Zn2Cd3In2S8 (space group F222) was studied in PBEsol+D3 (remark: doubtful: it includes the strain energy of another functional's geometry), where its excess enthalpy over a mechanical mixture of I-4m2 Zn5In2S8 and I-4m2 Cd5In2S8 equals 8.911 meV atom⁻¹.